First-principles data

bare Rh(111), surface Rh atom (bonded to 9 Rh, and to Ga of the adsorbate; level with the adsorbate-free surface's top heavy atom; one of 2 alike) beside reacted GaEt3 (split into C2H5Ga (on Rh) and 2 × C2H5 (on Rh)), coverage 1.01 per nm² by r²SCAN ΔSCF on r²SCAN+rVV10 geometries (remark: its lab check passed, but had no case like this; other products may be lower) → Rh 3d5/2 core-level binding energy relative to EF (calibrated against one experimental peak) 306.88 eV, XPS chemical shift of Rh 3d5/2 from the substrate component -0.34 eV, ΔBE_initial(Rh 3d5/2) vs. substrate peak -0.48 eV, final-state (screening) contribution to the Rh 3d5/2 binding energy shift from the substrate line 0.14 eV